{"compound": "C₆H₈N₂O₂", "space_group": "P2₁/c", "system": "ε_biax = +2% in the (010) plane, all other strains zero", "method": "rVV10", "energy relative to the unstrained cell [meV/atom]": 0.779, "mean in-plane stress, positive in tension [GPa]": 0.704}
{"compound": "Ag3PS4", "space_group": "I-42m", "system": "-1% biaxial strain in the (001) plane", "method": "PBEsol+D3", "energy relative to the unstrained cell [meV/atom]": 0.567, "mean in-plane stress, positive in tension [GPa]": -0.452}
{"compound": "TiNi3Ge2", "space_group": "P63/mmc", "system": "-0.8% uniaxial strain along [0001]", "method": "SevenNet-0 (machine-learned potential)", "energy relative to the unstrained cell [meV/atom]": 0.280, "uniaxial stress, positive in tension [GPa]": -0.896}
{"compound": "Pt₃HgIn₂", "space_group": "P4/mmm", "system": "+4.5% biaxial strain parallel to (001)", "method": "PBEsol", "remark": "doubtful", "energy relative to the unstrained cell [meV/atom]": 5.091}
{"compound": "La₂AsN", "space_group": "P4/mmm", "system": "+1.2% axial strain in the [110] direction", "method": "PBEsol+D3", "energy relative to the unstrained cell [meV/atom]": 1.730, "uniaxial stress, positive in tension [GPa]": 1.964}
{"compound": "Ce₂FeGe₄", "space_group": "Amm2", "system": "-2% axial strain in the [100] direction", "method": "MACE-MPA-0 (machine-learned potential)", "energy relative to the unstrained cell [meV/atom]": 2.817, "uniaxial stress, positive in tension [GPa]": -2.175}
{"compound": "CaFeIrGe₂", "space_group": "I4̄m2", "system": "+1.5% biaxial strain parallel to (100)", "method": "MACE-MPA-0 (machine-learned potential)", "energy relative to the unstrained cell [meV/atom]": 4.198, "mean in-plane stress, positive in tension [GPa]": 2.484}
{"compound": "Ti₄AlN₃ MAX phase", "system": "+1% biaxial strain parallel to (101̄0)", "method": "HSE12s", "energy relative to the unstrained cell [meV/atom]": 2.461, "mean in-plane stress, positive in tension [GPa]": 4.861}
{"compound": "hexagonal diamond Si", "system": "strained +1.5% in shear between [112̄0] and [0001]", "method": "Stillinger-Weber (force field)", "energy relative to the unstrained cell [meV/atom]": 0.616, "shear stress [GPa]": 0.657}
{"compound": "ScOI", "space_group": "C2/m", "system": "-2% biaxial strain parallel to (100)", "method": "PET-MAD-S 1.6+D3(BJ) (machine-learned potential)", "energy relative to the unstrained cell [meV/atom]": 9.204, "mean in-plane stress, positive in tension [GPa]": -3.443}
{"compound": "Nb₂RuCo₃", "space_group": "R3̄m", "system": "+3% biaxial strain parallel to (0001)", "method": "r2SCAN", "remark": "doubtful", "energy relative to the unstrained cell [meV/atom]": 29.06}
{"compound": "Ga₇P₄Sb₃", "space_group": "R3m", "system": "-1.5% biaxial strain parallel to (112̄0)", "method": "PBEsol", "energy relative to the unstrained cell [meV/atom]": 5.094, "mean in-plane stress, positive in tension [GPa]": -2.188}
{"compound": "Ba3Sn2O7", "space_group": "Cmmm", "system": "-1.6% biaxial strain in the (100) plane", "method": "PBEsol", "energy relative to the unstrained cell [meV/atom]": 3.818, "mean in-plane stress, positive in tension [GPa]": -2.292}
{"compound": "PdAl2", "space_group": "Fm-3m", "system": "-1.5% biaxial strain in the (110) plane", "method": "SevenNet-l3i5 (machine-learned potential)", "energy relative to the unstrained cell [meV/atom]": 2.223, "mean in-plane stress, positive in tension [GPa]": -1.538}
{"compound": "TiPt₂Al", "space_group": "P4/mmm", "system": "-2% biaxial strain parallel to (001)", "method": "SCAN", "remark": "doubtful", "energy relative to the unstrained cell [meV/atom]": 7.374}
{"compound": "AgIn₂F₇", "space_group": "R3̄m", "system": "-2.25% uniaxial deformation along [0001], cell otherwise fixed", "method": "PET-OMAD-S (machine-learned potential)", "energy relative to the unstrained cell [meV/atom]": 3.131, "uniaxial stress, positive in tension [GPa]": -3.434}